[harmonic transition-state theory on r2SCAN+rVV10//rev-vdW-DF2] reaction Si2H6* → 2 SiH3* on Ni-terminated δ-Ni2Si(100) (axes b < a < c) precovered with 5.7 CO per nm², surface cell area 1.05 nm² (remark: the same calculation in rev-vdW-DF2 missed its lab check on clean surfaces' barriers; an adsorbate has partly split; it may split as it lands; the layer rearranges into a higher form than its reference, and a lower one may exist): log10 of the forward rate constant in s⁻¹ at 200 °C = 10.0, log10 of the forward rate constant in s⁻¹ at 300 °C = 10.5, log10 of the forward rate constant in s⁻¹ at 400 °C = 10.8
[harmonic transition-state theory on optB88-vdW//rev-vdW-DF2] the reaction NH2* + O* → NH* + OH* on Si/Ti-terminated C54-TiSi2(131) (axes a < b < c) (remark: the same calculation in rev-vdW-DF2 missed its lab check on barriers; a much lower path may exist): log10(k_f/s⁻¹) at 200 °C, per site at unit coverages = -0.8, log10(k_f/s⁻¹) at 300 °C, per site at unit coverages = 1.6, log10(k_f/s⁻¹) at 400 °C, per site at unit coverages = 3.4, lg(k_rev/s⁻¹) at 300 °C, site-normalised, unit coverages = 1.8
[harmonic transition-state theory on optB88-vdW//rev-vdW-DF2] the reaction Ni(dmap)2* → Ni(CH3N(CH3)CH2C(CH3)O)(dmap)* + H* on Ni/Si-terminated NiSi(010) (axes b < a < c), dmap: 1-dimethylamino-2-propoxide (remark: the same calculation in rev-vdW-DF2 missed its lab check on barriers; a much lower path may exist): log10 of the forward rate constant in s⁻¹ at 200 °C = -0.3, log10 of the forward rate constant in s⁻¹ at 300 °C = 2.1, log10 of the forward rate constant in s⁻¹ at 400 °C = 3.8, lg(k_rev/s⁻¹) at 300 °C, site-normalised, unit coverages = 0.6, reactive sticking coefficient at 300 °C (log10) = 0.0
[harmonic transition-state theory on rev-vdW-DF2] reaction Si2H6* → SiH3SiH2* + H* on Si-terminated NbSi2(10-12) precovered with 3.9 N(CH3)2 per nm², surface cell area 1.53 nm² (remark: this method missed its lab check on clean surfaces' barriers; the layer rearranges into a higher form than its reference, and a lower one may exist; an adsorbed state may be short-lived): log10 of the forward rate constant in s⁻¹ at 200 °C = 13.0, log10 of the forward rate constant in s⁻¹ at 300 °C = 13.0, log10 of the forward rate constant in s⁻¹ at 400 °C = 13.0